Simulation summary

the reaction CH3CH2C(O)CHCCHCHCH* + O* → CH3CHC(O)CHCCHCHCH* + OH* on Ru(0001) / r2SCAN+rVV10//rev-vdW-DF2 (remark: the same calculation in rev-vdW-DF2 missed its lab check; the barrier may be too low, as DFT didn't follow the whole path) / E_act vs. separately adsorbed reactants 1.27 eV
step in which adsorbed MoO₂Cl₂ and adsorbed H react to give adsorbed MoO₂Cl and adsorbed HCl on Mo(110) / r2SCAN+rVV10//rev-vdW-DF2 (remark: the same calculation in rev-vdW-DF2 missed its lab check; probably too high; only an estimate, as no saddle converged) / E_act vs. separately adsorbed reactants 2.67 eV